Simulation summary

Calculations on Ge4TeSe3 (Pmn21) with HSE yield a calculated smallest direct band-gap energy E$_g$,dir of 0.94 eV.
Calculations on a V$_{\mathrm{S}}$ center in Cs$_2$Li$_2$S$_4$Zr (#132) with the study of a defect in DD-RSH-CAM (with r2SCAN's lattice and size correction) yield an anion vacancy donor level below the conduction band minimum (DD-RSH-CAM) of 1.88 eV and a deepest defect level from the nearest band edge (DD-RSH-CAM) of 1.88 eV.
With r²SCAN, we obtain for GaN$_2$Y$_3$ (#194) a bulk modulus B$_0$ of 113 GPa.
Calculations on BDyRuSi (#19) with r²SCAN yield a formation enthalpy of -0.67 eV/atom.
With r²SCAN, we obtain for Hf$_2$N$_4$ThZr (#166) a bulk modulus B$_0$ of 237 GPa.
Calculations on (NH4)3Zn5In2F15 (C2) with HSE yield a calculated band-gap energy of 4.35 eV.
Calculations on Au$_3$Te$_4$V (#215) with HSE06 with spin-orbit coupling yield an E$_g$,dir − E$_g$ (HSE06+SOC) of 0.44 eV and a SOC-induced band gap narrowing (HSE06) of 0.10 eV.
Calculations on N$_{40}$Y$_{17}$Zr$_{20}$ (#160) with GGA-PBEsol yield a shear modulus G of 119 GPa and a modulus of elasticity of 297 GPa.
Calculations on AuS$_2$Tm (#166) with r²SCAN yield a formation enthalpy of -1.51 eV/atom.
Calculations on a (0001)-oriented BaSb$_2$Te$_4$ surface (#166) with r2SCAN+rVV10 yield a surface energy per unit area of 0.16 J/m².
Calculations on Cu2GeO3 (Pma2) with r²SCAN yield a bulk modulus B$_0$ of 55 GPa.
Calculations on HHf$_5$O$_{12}$Sc (#14) with r²SCAN yield a cell volume per atom of 11.0 Å^3/atom.